Computed values

formula; system; functional; remark; +2/+1 CTL referenced to the VBM of amorphous InGaZnO4 [eV]
model 2 of the a-SiO2/a-InGaZnO4 interface with a nearby O vacancy and added N; 2.3 Å from interface 1 on the amorphous InGaZnO4 side; TASK; "one site in one model; the glass itself may hold the carrier; includes a wider rearrangement of the stack; the same calculation in HSE06 missed its lab check"; 0.65